* ordered MgS0.5Se0.5 in R-3m: DFT-HSE06 theoretical band gap 2.90 eV
* InBi in F-43m, (110)-oriented surface, 4.7 Å film: DFT (LDA) theoretical band gap 0.79 eV